Simulation summary

Within r2SCAN, Ta6CrRu (I4/mmm) is found to have a lattice constant a of 4.492 Å and a lattice constant c of 13.16 Å.
A substitutional In impurity at the Pb site (5-fold site) in Pb3CdS4 (Imm2) (on 1 of 9 sublattice sites) was studied in B1WC (remark: doubtful), where its net spin moment of the cell equals 0.250 μB and its largest spin moment on one atom equals 0.059 μB.
Within AM05, a substitutional Ta impurity at the Sc site in ScAg3Al2 (P63/mmc) (on 1 of 6 sublattice sites) is found to have a density of states within about 0.4 eV of the Fermi level of 0.446 states/eV per atom.
Hf3Pt2Se10 (C2/m) was studied in LDA (VWN), where its computed smallest direct gap equals 0.464 eV.
Within r2SCAN, a RbAgHgTe2(100) slab (C2/m) (film 13.7 angstroms in thickness) is found to have an electron affinity of 3.46 eV.
Sr2Al3 (Cmcm) was studied in SG4, where its density of states within about 0.4 eV of the Fermi level equals 0.593 states/eV per atom.
Within r2SCAN+D3(BJ), a sheet of Zr3VS8 (R-3m) (1 layer) is found to have a mean distance to the nearest neighbour of 2.476 Å, a height between the outermost atoms of 2.953 Å and a lattice constant a of 7.184 Å.
an YWN2(001) slab (Pnma) (film 5.2 angstroms in thickness) was studied in BEEF-vdW, where its work function equals 4.54 eV.
PrZn3P3 (P63/mmc) was studied in GAM, where its density of states within about 0.4 eV of the Fermi level equals 0.913 states/eV per atom, its spin polarisation near the Fermi level equals 90.51 % and its largest spin moment on one atom equals 2.122 μB.
Within r2SCAN+rVV10, a Ni2Si(111) slab (Fm-3m) (film 15.2 angstroms in thickness) is found to have a density of states within about 0.2 eV of the Fermi level of 0.594 states/eV per atom.
a MgYPt4Al2(11-20) slab (R-3m) (film 10.7 angstroms in thickness) was studied in r2SCAN+D3(BJ)-ATM, where its density of states within about 0.2 eV of the Fermi level equals 0.403 states/eV per atom.
A neutral O vacancy (site 4 of 6) in CdZnO2 (P3m1) (36-atom cell, from the pure elements) was studied in PBEsol, where its formation energy equals 3.87 eV.
Within HSE06, a PrSF(100) slab (P4/nmm) (film 5.8 angstroms in thickness) is found to have a largest spin moment on one atom of 1.912 μB.
Within GLLB-SC, Zn3STeSe (Cc) is found to have a mean electron effective mass of 0.13 electron masses.
A neutral In monovacancy (site 2 of 4) in In6P5As (Pmm2) (relative to the pure elements, supercell of 24 atoms) was studied in optB88-vdW (remark: doubtful: it includes the strain energy of another functional's geometry), where its formation energy equals 3.75 eV.
Within OFR2, Hf4SbAs2P (P-6m2) is found to have a density of states within about 0.4 eV of the Fermi level of 0.305 states/eV per atom.
Within PET-OMAD-S (machine-learned potential), a substitutional I impurity at the Te site in Y4C2Te (P21/m) (on 1 of 4 sublattice sites) is found to have a substitution energy of 0.86 eV.
Within HSE06, S substituting for O (site 2 of 2) in Sr5CaO6 (C2/m) (1 in 24) is found to have a computed widest gap near the Fermi level of 4.630 eV and a computed gap between filled and empty levels of 4.630 eV.
Within PBEsol, a substitutional Te impurity at the S site in NiAs-type NbS (on 1 of 18 sublattice sites) is found to have a substitution energy of 2.70 eV.
A neutral Ga vacancy (site 1 of 3) in Ga3Al5N7As (Cm) (32-atom cell, from the pure elements) was studied in r2SCAN, where its formation energy equals 1.74 eV.
Within SCAN, a substitutional Bi impurity at the Se site (site 1 of 4) in W2CrSe4Te2 (P3m1) (on 1 of 16 sublattice sites) (remark: doubtful: the moment doesn't fit the electron count, so bands are partly filled on this k-mesh) is found to have a computed gap between filled and empty levels of 0.000 eV.
Within r2SCAN, a LaY2In3(110) slab (P4/mmm) (film 10.6 angstroms in thickness) is found to have a work function of 3.33 eV.
MgYGaS4 (Imma) was studied in PBEsol, where its median energy of the optical transitions equals 5.423 eV.
Sr2CuGa (R3m) was studied in PET-MAD-S 1.6 (machine-learned potential), where its elastic constant C44 equals 13.90 GPa, its Poisson's ratio (Hill average) equals 0.274, its longitudinal speed of sound in a polycrystal equals 3.534 km/s, its transverse speed of sound in a polycrystal equals 1.970 km/s and its elastic Debye temperature equals 202.9 K.
a SiSn(100) slab (C2) (H-passivated thin film, t = 3.8 Å) was studied in HSE06, where its distance between the film's outermost nuclei other than H equals 3.351 Å and its shortest distance between two atoms other than H equals 2.335 Å.
Ba2Y2Ge2O (I4/mmm) was studied in SevenNet-0 (machine-learned potential), where its volume equals 28.0 Å³ per atom.
A substitutional Ga impurity at the Pt site in fct CoPt (on 1 of 16 sublattice sites) was studied in r2SCAN, where its lattice constant a equals 2.665 Å, its lattice constant c equals 3.760 Å, its mean distance from the doped site to its 12 nearest neighbours equals 2.659 Å and its change in volume per atom equals 0.055 %.
Within PBEsol, a Hf2PdCu2(100) slab (P4/mbm) (film 6.8 angstroms in thickness) is found to have a computed band gap of 0.00 eV.
A neutral K interstitial in KTlAu2Te2 (P-3m1) (24 atoms per supercell) was studied in mBEEF, where its density of states within about 0.4 eV of the Fermi level equals 0.164 states/eV per atom.
Ru4AlGe5 (Amm2) was studied in SCAN, where its net magnetic moment equals 0.21 μB per atom.
Within HSE06, a substitutional Bi impurity at the As site in Ag2InAsTe4 (I-4) (on 1 of 4 sublattice sites) is found to have a computed widest gap near the Fermi level of 1.189 eV and a computed gap between filled and empty levels of 1.189 eV.
A film, in (11-20) orientation, of IrRhZn4Si2 (approx. thickness 8 Å, Pt instead of the outermost Ir) was studied in PBEsol, where its computed band gap equals 0.00 eV.